Formula; Space group; Case; Method; Remark; Result
Al5P4As; Cm; -; DFT-HSE06; -; shortest nearest-neighbor distance 2.368 Å
ordered Hf₀.₅Zr₀.₅V₂; F4̄3m; Na atom occupying a Hf lattice site, 1-in-4 replacement; DFT (LDA); -; density of electronic states g(E) within roughly 0.4 eV on either side of the Fermi level 1.521 states/eV per atom
Cu2 Sc3 Zn1; P4/mmm; Pd atom occupying a Cu lattice site, 12.5% Pd-doped; DFT-r2SCAN; -; density of electronic states g(E) within roughly 0.4 eV on either side of the Fermi level 0.695 states/eV per atom
(112̄0) Al1 As2 B1 surface; R3m; film 3.7 angstroms in thickness; DFT-HSE06; -; computed smallest direct gap 1.841 eV
ordered Hf₀.₅Ti₀.₅Ir₂Ga; Cmmm; -; DFT-r2SCAN; -; mean atomic volume 15.0 Å³ per atom
epsilon-FeSi-type NiSi; -; C atom occupying a Si lattice site, 1-in-16 replacement; DFT-HSE06; -; ΔE_sub 3.92 eV
(110) Ge1 Si5 V1 W2 surface; I4mm; film 4.5 angstroms in thickness; DFT-PBEsol; -; specific surface energy 2.30 J m⁻²
(001) F4 Mg1 Mn1 surface; C2/c; film 5.5 angstroms in thickness; HISS; -; max. atomic spin moment m_s 4.451 Bohr magnetons
Ge1 Ti2; I4/mmm; Pb atom occupying a Ge lattice site, 1-in-10 replacement; PET-OMat-S (machine-learned potential); -; ΔE_sub 1.95 eV
La2 Mg1 Ni4 Sb3; P4̄m2; neutral Mg-on-Sb antisite (5-fold site), 30-atom supercell, elemental reference states; r2SCAN+rVV10; -; E_f 2.43 eV
Ag4 Al5; C2/m; neutral Al vacancy (next to 6 Ag and 6 Al), in the silver-rich limit, using a cell of 27 atoms; PET-OMat-S (machine-learned potential); -; E_f 0.41 eV
Ir1 Sn2; -; slab cut parallel to the (311) plane, roughly 8 Å in thickness, outermost Sn sites occupied by Pb; DFT-PBEsol; -; density of electronic states g(E) within roughly 0.2 eV on either side of the Fermi level 0.647 states/eV per atom
(110) Au1 Mo1 Ti2 surface; Fm3̄m; film 11.1 angstroms in thickness; DFT (LDA); -; computed band gap 0.00 eV
(001) Bi1 Fe1 Sc4 surface; C2/c; film 7.7 angstroms in thickness; DFT-r2SCAN; -; specific surface energy 1.36 J m⁻²
TaPt8; I4/mmm; (001) surface, 5.9 Å film; DFT-r2SCAN; -; density of electronic states g(E) within roughly 0.2 eV on either side of the Fermi level 0.881 states/eV per atom
NbMo2Se4Te2; -; sheet; OFR2; -; density of electronic states g(E) within roughly 0.4 eV on either side of the Fermi level 0.496 states/eV per atom
(112̄0) Bi1 In1 Te2 surface; R3m; film 6.6 angstroms in thickness; TASK; -; conduction band minimum below the vacuum level 3.59 eV
As1 Ga1 In2 P2; Cm; -; PBEsol+D3(BJ); -; m_h* (harmonic average over directions) 0.076 m0
Cu1 Pd4 Si3 Sr2; P4̄m2; neutral Sr vacancy, 30-atom supercell, elemental reference states; DFT-r2SCAN; -; E_f 3.46 eV
Ga8P3As5; P2; -; GW (G0W0 from r2SCAN); doubtful: the step to a band edge, which was taken from another method's bands, may not hold here; "computed largest energy gap near the Fermi level 1.684 eV; computed E_gap (HOMO-LUMO) 1.684 eV"
(112̄0) Al2 As1 In3 N4 surface; R3m; film 5.3 angstroms in thickness; DFT-r2SCAN; -; "average nearest-neighbor distance ⟨d_NN⟩ 1.991 Å; extent of the slab's atomic coordinates along the surface normal 4.691 Å; shortest nearest-neighbor distance 1.787 Å"
Mo7 V1; R3̄m; neutral vanadium-on-Mo antisite (site 2 of 3), calculated in a cell of 32 atoms; DFT-HSE06; -; density of electronic states g(E) within roughly 0.4 eV on either side of the Fermi level 0.411 states/eV per atom
(010) Ag2 Al1 Mn2 S6 surface; C2/m; film 10.1 angstroms in thickness; PBEsol+DMFT; -; "long-time d-shell moment in the paramagnet (maximum over sites) 3.548 Bohr magnetons; highest instantaneous on-site magnetic moment of the d electrons 3.722 Bohr magnetons"
β-MoGe₂; I4/mmm; Ta atom occupying a Mo lattice site, 1-in-9 replacement; HISS; -; density of electronic states g(E) within roughly 0.4 eV on either side of the Fermi level 0.162 states/eV per atom